KB6 (space group Pm-3m)
functional: r²SCAN, for the best-conducting or the mean polarisation
photon energy at which the interband ε2 reaches 1 for the best-conducting or the mean polarization: 0.36 eV
energy of the lowest-lying plasmon mode for the most conducting or the mean polarization: 2.11 eV

Ba2O6PbSb (space group No. 148)
functional: r²SCAN, for the best-conducting or the mean polarisation
photon energy at which the interband ε2 reaches 1 for the best-conducting or the mean polarization: 2.71 eV
energy of the lowest-lying plasmon mode for the most conducting or the mean polarization: 1.25 eV

InSb4Te7 (space group No. 164)
functional: r²SCAN+rVV10, for the best-conducting or the mean polarisation
photon energy at which the interband ε2 reaches 1 for the best-conducting or the mean polarization: 0.33 eV

Ag2CdGeO4 (space group No. 82)
functional: r²SCAN, for the best-conducting or the mean polarisation
photon energy at which the interband ε2 reaches 1 for the best-conducting or the mean polarization: 1.96 eV

calcium niobium nitride CaNbN2 (space group No. 166)
functional: r²SCAN, for the best-conducting or the mean polarisation
photon energy at which the interband ε2 reaches 1 for the best-conducting or the mean polarization: 0.52 eV

ClNNb (space group No. 59)
functional: r²SCAN, for the best-conducting or the mean polarisation
photon energy at which the interband ε2 reaches 1 for the best-conducting or the mean polarization: 0.68 eV
energy of the lowest-lying plasmon mode for the most conducting or the mean polarization: 2.58 eV

K2HfTe2Cl (space group P-3m1)
functional: r²SCAN+rVV10, for the best-conducting or the mean polarisation
photon energy at which the interband ε2 reaches 1 for the best-conducting or the mean polarization: 0.39 eV

indium selenide In3Se4 (space group No. 166), wavelength: 633, thickness: 10
functional: r²SCAN+rVV10, for the best-conducting or the mean polarisation
photon energy at which the interband ε2 reaches 1 for the best-conducting or the mean polarization: 1.10 eV

magnesium indium oxide Mg3InO4 (space group No. 221)
functional: r²SCAN, for the best-conducting or the mean polarisation
photon energy at which the interband ε2 reaches 1 for the best-conducting or the mean polarization: 1.45 eV
energy of the lowest-lying plasmon mode for the most conducting or the mean polarization: 1.42 eV

In7S7Se2 (space group No. 156)
functional: r²SCAN+rVV10, for the best-conducting or the mean polarisation
photon energy at which the interband ε2 reaches 1 for the best-conducting or the mean polarization: 2.53 eV
energy of the lowest-lying plasmon mode for the most conducting or the mean polarization: 0.95 eV

La3Al2O7 (space group I4/mmm)
functional: r²SCAN+rVV10, for the best-conducting or the mean polarisation
photon energy at which the interband ε2 reaches 1 for the best-conducting or the mean polarization: 0.86 eV
energy of the lowest-lying plasmon mode for the most conducting or the mean polarization: 0.80 eV

indium gallium tin oxide InGa2SnO6 (space group No. 58)
functional: r²SCAN, for the best-conducting or the mean polarisation
photon energy at which the interband ε2 reaches 1 for the best-conducting or the mean polarization: 1.19 eV
energy of the lowest-lying plasmon mode for the most conducting or the mean polarization: 1.23 eV